Task: estimate the r2SCAN+rVV10 shifted to the HSE06 gap result for BiSbS3 [Pnma, no. 62].
Answer: theoretical absorption onset energy minus bandgap 0.23 eV, photon energy at which the direct absorption coefficient reaches 10 μm⁻¹ 2.35 eV, direct-transition absorption coefficient α(589 nm) 1.9 per μm and ideal PCE at 0.5 μm absorber thickness (direct transitions only) 20.3 %

Q: What does r2SCAN shifted to the HSE06 gap give for Ga3V8Mo4S24 [P1]?
A: The theoretical absorption onset energy minus bandgap is 0.11 eV, the photon energy at which the direct absorption coefficient reaches 10 μm⁻¹ is 1.92 eV, the direct-transition absorption coefficient α(589 nm) is 15 per μm and the ideal PCE at 0.5 μm absorber thickness (direct transitions only) is 26.9 %.

Task: estimate the r2SCAN+rVV10 shifted to the HSE06 gap result for Sr3Bi2Se6 [R-3m, no. 166].
Answer: theoretical absorption onset energy minus bandgap 0.63 eV, photon energy at which the direct absorption coefficient reaches 10 μm⁻¹ 2.36 eV, direct-transition absorption coefficient α(589 nm) 2.4 per μm and ideal PCE at 0.5 μm absorber thickness (direct transitions only) 19.7 %

Task: estimate the r2SCAN+rVV10 shifted to the HSE06 gap result for CaSc2Te4 [Imma].
Answer: theoretical absorption onset energy minus bandgap 0.76 eV, photon energy at which the direct absorption coefficient reaches 10 μm⁻¹ 2.14 eV, direct-transition absorption coefficient α(589 nm) 8.5 per μm and ideal PCE at 0.5 μm absorber thickness (direct transitions only) 18.2 %

Task: estimate the r2SCAN+rVV10 shifted to the HSE06 gap result for LiCd2InSe4 [Cm].
Answer: theoretical absorption onset energy minus bandgap 0.09 eV, photon energy at which the direct absorption coefficient reaches 10 μm⁻¹ 3.31 eV, direct-transition absorption coefficient α(589 nm) 3.5 per μm and ideal PCE at 0.5 μm absorber thickness (direct transitions only) 25.6 %

Task: estimate the r2SCAN+rVV10 shifted to the HSE06 gap result for ordered Cs2KSb0.5As0.5 [P-6m2, no. 187].
Answer: theoretical absorption onset energy minus bandgap 0.38 eV, photon energy at which the direct absorption coefficient reaches 10 μm⁻¹ 1.69 eV, direct-transition absorption coefficient α(589 nm) 49 per μm and ideal PCE at 0.5 μm absorber thickness (direct transitions only) 17.7 %

Q: What does r2SCAN shifted to the HSE06 gap give for LiCe2CuO2Te2 [P-4m2, no. 115]?
A: The theoretical absorption onset energy minus bandgap is 0.21 eV, the photon energy at which the direct absorption coefficient reaches 10 μm⁻¹ is 3.46 eV, the direct-transition absorption coefficient α(589 nm) is 0.00 per μm and the ideal PCE at 0.5 μm absorber thickness (direct transitions only) is 6.4 %.

Q: What does r2SCAN+U+rVV10 shifted to the HSE06 gap give for TlTi2Br6 [C2/m, no. 12]?
A: The theoretical absorption onset energy minus bandgap is 0.03 eV, the photon energy at which the direct absorption coefficient reaches 10 μm⁻¹ is 0.87 eV and the direct-transition absorption coefficient α(589 nm) is 0.41 per μm.

Task: estimate the r2SCAN+rVV10 shifted to the HSE06 gap result for InGaSn2S5 [Cmc2_1, no. 36].
Answer: theoretical absorption onset energy minus bandgap 0.77 eV, photon energy at which the direct absorption coefficient reaches 10 μm⁻¹ 2.31 eV, direct-transition absorption coefficient α(589 nm) 2.2 per μm and ideal PCE at 0.5 μm absorber thickness (direct transitions only) 15.1 %

Task: estimate the r2SCAN shifted to the HSE06 gap result for Li2CuN [Pnma].
Answer: theoretical absorption onset energy minus bandgap 0.41 eV, photon energy at which the direct absorption coefficient reaches 10 μm⁻¹ 1.59 eV, direct-transition absorption coefficient α(589 nm) 16 per μm and ideal PCE at 0.5 μm absorber thickness (direct transitions only) 18.6 %

Q: What does r2SCAN+rVV10 shifted to the HSE06 gap give for BaBi2Se4 [Cmcm]?
A: The theoretical absorption onset energy minus bandgap is 0.26 eV, the photon energy at which the direct absorption coefficient reaches 10 μm⁻¹ is 2.04 eV, the direct-transition absorption coefficient α(589 nm) is 11 per μm and the ideal PCE at 0.5 μm absorber thickness (direct transitions only) is 26.3 %.

Q: What does r2SCAN+U shifted to the HSE06 gap give for NaNi2RuO6 [R3, no. 146]?
A: The theoretical absorption onset energy minus bandgap is 0.21 eV, the photon energy at which the direct absorption coefficient reaches 10 μm⁻¹ is 2.19 eV, the direct-transition absorption coefficient α(589 nm) is 0.00 per μm and the ideal PCE at 0.5 μm absorber thickness (direct transitions only) is 17.3 %.

Q: What does r2SCAN+rVV10 shifted to the HSE06 gap give for Tl2Ac2NpS6 [C2/m, no. 12]?
A: The theoretical absorption onset energy minus bandgap is 0.27 eV, the photon energy at which the direct absorption coefficient reaches 10 μm⁻¹ is 3.47 eV, the direct-transition absorption coefficient α(589 nm) is 0.00 per μm and the ideal PCE at 0.5 μm absorber thickness (direct transitions only) is 9.3 %.

Task: estimate the r2SCAN+rVV10 shifted to the HSE06 gap result for K2Zn2Te2S [C2/m, no. 12].
Answer: theoretical absorption onset energy minus bandgap 0.25 eV, photon energy at which the direct absorption coefficient reaches 10 μm⁻¹ 3.49 eV, direct-transition absorption coefficient α(589 nm) 0.00 per μm and ideal PCE at 0.5 μm absorber thickness (direct transitions only) 7.8 %

Q: What does r2SCAN+rVV10 shifted to the HSE06 gap give for AgReCl4 [P-1, no. 2]?
A: The theoretical absorption onset energy minus bandgap is 0.16 eV, the photon energy at which the direct absorption coefficient reaches 10 μm⁻¹ is 2.56 eV, the direct-transition absorption coefficient α(589 nm) is 0.00 per μm and the ideal PCE at 0.5 μm absorber thickness (direct transitions only) is 10.0 %.

Q: What does r2SCAN+rVV10 shifted to the HSE06 gap give for K4Sr2TiP4 [Cc, no. 9]?
A: The theoretical absorption onset energy minus bandgap is 0.14 eV, the photon energy at which the direct absorption coefficient reaches 10 μm⁻¹ is 2.49 eV, the direct-transition absorption coefficient α(589 nm) is 0.00 per μm and the ideal PCE at 0.5 μm absorber thickness (direct transitions only) is 16.3 %.